Computed values

1. K<sub>2</sub>MnS<sub>2</sub> (Ibam, orthorhombic): PBE0 (remark: not the ground state) computed E<sub>g</sub> 3.6 eV
2. Al<sub>3</sub>B<sub>5</sub>As<sub>8</sub> (Pmm2, orthorhombic): HSE06 hybrid DFT computed E<sub>g</sub> 1.1 eV